compound & functional & result \\
\hline
Ti(N(CH3)2)2(HCl)(NH)Cl adsorbed on N/Ti-terminated TiN(100) & rev-vdW-DF2 & longest intra-adsorbate Ti-Cl bond length 2.85 Å; internal Cl-H bond length of the adsorbate 1.33 Å \\
Ti(CH$_{3}$)Cl$_{2}$* on Al-terminated Al$_{3}$Ti(110) & rev-vdW-DF2 & longest intra-adsorbate Ti-Cl bond length 2.45 Å \\